In3Al2P3As2 (Cm), neutral In vacancy (site 2 of 3), 30-atom cell / PBEsol / average outward displacement of the defect's nearest neighbors: -0.405 angstrom / maximum host-atom displacement Δr_max: 0.507 angstrom
tetragonal SrTiO3 (I4/mcm), neutral O vacancy (6-fold site), 40-atom cell / PBEsol / average outward displacement of the defect's nearest neighbors: 0.141 angstrom / maximum host-atom displacement Δr_max: 0.170 angstrom
Ge1 N4 Si2 (Cc), neutral N-site vacancy (site 3 of 4), 28-atom cell / PBEsol / average outward displacement of the defect's nearest neighbors: -0.041 angstrom / maximum host-atom displacement Δr_max: 0.171 angstrom
Mg2 O8 Zr3 (P63mc), neutral Mg-on-Zr antisite, 26-atom cell / r²SCAN / average outward displacement of the defect's nearest neighbors: 0.017 angstrom / maximum host-atom displacement Δr_max: 0.286 angstrom
In2AlSb3 (P3m1), neutral Al vacancy, 24-atom cell / r²SCAN / average outward displacement of the defect's nearest neighbors: -0.235 angstrom / maximum host-atom displacement Δr_max: 0.580 angstrom
InGaP2 (P3m1), neutral Ga-on-In antisite (site 3 of 3), 36-atom cell / PBE / average outward displacement of the defect's nearest neighbors: -0.140 angstrom / maximum host-atom displacement Δr_max: 0.151 angstrom
Al3 Cu2 (P-3m1), neutral Cu-site vacancy, 30-atom cell / PBE / average outward displacement of the defect's nearest neighbors: -0.066 angstrom / maximum host-atom displacement Δr_max: 0.157 angstrom
InMnO3 (P63/mmc), neutral Mn vacancy, 30-atom cell / PBEsol (remark: not the ground state) / average outward displacement of the defect's nearest neighbors: 0.285 angstrom / maximum host-atom displacement Δr_max: 0.404 angstrom
Ge1 Si1 W1 (I4mm), neutral W-site vacancy, 27-atom cell / PBE / average outward displacement of the defect's nearest neighbors: -0.024 angstrom / maximum host-atom displacement Δr_max: 0.106 angstrom
δ3-molybdenum mononitride, neutral Mo-site vacancy (site 2 of 2), 32-atom cell / PBE / average outward displacement of the defect's nearest neighbors: 0.003 angstrom / maximum host-atom displacement Δr_max: 0.129 angstrom
Hf1 Se3 Ta1 Te1 (Pm), neutral Se-site vacancy (site 4 of 6), 24-atom cell / r2SCAN+D3(BJ) / average outward displacement of the defect's nearest neighbors: -0.056 angstrom / maximum host-atom displacement Δr_max: 0.088 angstrom
B-Ta2O5 (C2/c), neutral O vacancy (site 2 of 3), 28-atom cell / r²SCAN / average outward displacement of the defect's nearest neighbors: -0.063 angstrom / maximum host-atom displacement Δr_max: 0.169 angstrom
Nb2CSn MAX phase, neutral C-on-Sn antisite, 32-atom cell / PBEsol / average outward displacement of the defect's nearest neighbors: -0.034 angstrom / maximum host-atom displacement Δr_max: 0.130 angstrom
SiGe7 (Cmm2), neutral Si-on-Ge antisite (site 2 of 4), under -1% of biaxial strain in the (110) plane, 32-atom cell / PBEsol / average outward displacement of the defect's nearest neighbors: -0.040 angstrom / maximum host-atom displacement Δr_max: 0.041 angstrom
La5 Sb3 (P63/mcm), neutral La-site vacancy (8-fold site), 32-atom cell / r²SCAN / average outward displacement of the defect's nearest neighbors: 0.012 angstrom / maximum host-atom displacement Δr_max: 0.190 angstrom
Hg2 Mg4 Se3 Te3 (P3m1), neutral Te-on-Se antisite (site 1 of 3), 48-atom cell / PBEsol / average outward displacement of the defect's nearest neighbors: 0.127 angstrom / maximum host-atom displacement Δr_max: 0.283 angstrom